First-principles data

| crystal | symmetry | case | method | result |
|---|---|---|---|---|
| BaYCuS3 | Cmcm | temperature: 300 | r²SCAN+rVV10 | phonon thermal conductivity κ<sub>ph</sub> in the direction where it is highest, from the Boltzmann equation with r2SCAN at room temperature 4.25 W m-1 K-1; κ<sub>lat</sub> along the lowest-conductivity axis (T = 300 K, r2SCAN+rVV10) 2.28 W m-1 K-1; maximum-to-minimum directional phonon thermal conductivity ratio at room temperature from vdW-corrected r²SCAN 1.9; directionally averaged lattice thermal conductivity κ<sub>l</sub> at room temperature for a monoisotopic composition (Peierls–Boltzmann equation, r2SCAN) 3.09 W m-1 K-1; mean relative phonon linewidth at room temperature (dispersion-corrected r2SCAN) 1.9 %; Γ<sub>4ph</sub>/Γ<sub>total</sub> of heat-carrying phonons at room temperature (r2SCAN, BTE) 13 % |
| Zr<sub>2</sub>SiH | I4/mcm, #140 | - | DFT-PBEsol | ΔH<sub>f</sub> -0.87 eV/atom |
| TiTaRu<sub>2</sub> | R-3m, #166 | - | DFT-r2SCAN | total magnetic moment per atom 0.00 Bohr magnetons per atom |
| Pt<sub>2</sub>CuGa | Cmmm, #65 | - | DFT-r2SCAN | ΔH<sub>f</sub> -0.48 eV/atom |